According to HSE06, Rb2ThCl2I4 [C2/m] has a computed widest gap in the density of states around E<sub>F</sub> of 4.149 eV and a computed gap between the highest occupied and lowest unoccupied levels of 4.149 eV.
According to HSE06@PBE, monoclinic Ga<sub>2</sub>Al<sub>4</sub>P<sub>3</sub>As<sub>3</sub> [Pm] has a computed widest gap in the density of states around E<sub>F</sub> of 1.960 eV and a computed gap between the highest occupied and lowest unoccupied levels of 1.960 eV.